Calculated properties

Compound	System	Theory	Remark	Result
clean W(110)	surface W atom (bonded to 10 W, and to C and O of the adsorbate; 0.1 Å above the adsorbate-free surface's top heavy atom; one of 4 alike) beside the adsorbed product of the step Ru(dmbd)(CO)3 → Ru(dmbd)(CO)2* + CO* (dmbd = 2,3-dimethylbutadiene), surface coverage 0.88 nm⁻²	r²SCAN on r²SCAN+rVV10 geometries	the product may have lower forms	atoms-in-molecules (AIM) charge on W in the ground state 0.22 e; Bader charge of W with the core hole (hole charge included) -0.34 e; initial-state ΔBE(W 4f7/2) range across like atoms (max − min) 0.34 eV
interstitial W solute atom in hydrogenated amorphous silicon carbonitride SiCN:H (21% H)	q = +2, average of the lowest-energy sites of the cells	r²SCAN	the glass is a bond-switching model; the guest binds to a flaw of the glass in some cells	net Bader charge of W 1.96 e; total spin moment of the cell 0.0 μ_B